DFT results

We ran DFT-PBE on Al₃Pt₂ (space group P3̄m1) and found that its cell length a is 4.236 Å, its lattice constant c is 5.236 Å, its density is 9.612 g/cm^3, its average nearest-neighbor distance is 2.531 Å and its minimum distance between any two atoms is 2.514 Å. In the lab, it shows a = 4.208, c = 5.172 Å (Ni2Al3 type). In the lab, Al3Pt2 (phase not stated) shows a density of 9.862 g/cm³ (phase stable below 1794 K, X-ray).

We ran DFT-PBE on Cd4Se3S (space group P-43m) and found that its volume per atom is 29 Å³/atom.

When the (1 1 0) facet of FeNi₂ (space group I4/mmm) (8.9 Å film) is calculated with DFT-PBE, the net magnetization is 1.4 μB per atom.

When AlN₆Sc₄Y (space group Cm) is calculated with DFT (LDA), the E_mix (ref. YSc₂N₃ and AlSc₂N₃, both C2/m) is 10.48 meV atom⁻¹.

When an Ag-for-Ti substitution (Ag_Ti) in C₂HfTi (space group R3̄m) (1 in 7) is calculated with LAK (remark: doubtful: it includes the strain energy of another functional's geometry), the substitution energy E_sub is 7.5 eV.

We ran r²SCAN0 on In2AlP2As (space group P3m1) and found that its computed largest eigenvalue gap in the neighborhood of the Fermi level is 2.424 eV and its computed electronic gap between occupied and empty levels is 2.424 eV.

We ran PBE+D3(BJ) on the neutral S vacancy (V_S) (site 1 of 2) in Ga₄SSe₂Te (space group P3m1) (48-atom cell) and found that its mean radial shift ⟨Δr⟩ of the defect's first neighbours (negative if inward) is -0.207 Å and its largest displacement magnitude among host-lattice atoms is 0.210 Å.

When a two-dimensional (2D) nanosheet of LuNbS₆ (space group Pm) (2 layers) is calculated with PBE+D3(BJ), the average nearest-neighbor distance is 2.311 Å, the z_max − z_min of the atomic positions is 15.17 Å and the avg. interlayer spacing is 9.018 Å.